Calculated properties

According to BEEF-vdW, triclinic RuZr6S (P-1) has a calculated bandgap energy of 0.00 eV.

At the PBEsol level, a (100)-oriented surface of tetragonal Pd8Rh (I4/mmm) (8.2 Å thick film) shows a calculated bandgap energy of 0.00 eV.

At the v2-sregTM level, a (100)-oriented surface of tetragonal SnIn2Rh2 (P4/mbm) (7.1 Å thick film) shows a calculated bandgap energy of 0.00 eV.

At the HSEsol level, a (010)-oriented surface of orthorhombic VZnO3 (Cmcm) (20.3 Å thick film) shows a calculated bandgap energy of 3.12 eV.

At the HSE06+D3(BJ) level, a two-dimensional crystal of rhombohedral TaZrHfSe6 (R3) (2-layer) shows a calculated bandgap energy of 0.00 eV.

According to PBEsol+DMFT, MnPSe4 (C2/m) has a calculated bandgap energy of 0.00 eV.

According to HSE06, a (001)-oriented surface of tetragonal Rh2Ta (I41/amd) (6.0 Å thick film) has a calculated bandgap energy of 0.00 eV.

At the v2-sregTM level, a (110)-oriented surface of tetragonal GaAgSr2 (P4/mmm) (8.1 Å thick film) shows a calculated bandgap energy of 0.00 eV.

At the HSE06 level, monoclinic NiSi (C2/m) shows a calculated bandgap energy of 0.00 eV. When NiSi (Pnma) is measured, the band gap is 0 eV (metallic, no gap).

At the HSE06 level, a (010)-oriented surface of monoclinic Hg2SnCs2Te4 (C2/m) (7.0 Å thick film) shows a calculated bandgap energy of 1.60 eV.

At the PBEsol level, orthorhombic BiGaMg2N4 (Pmc21) (remark: doubtful: the gap is so narrow that the bands may be crossed or inverted) shows a calculated bandgap energy of 0.09 eV.

According to HSE06, tetragonal Bi2SnBa2 (P4/mbm) has a calculated bandgap energy of 0.00 eV.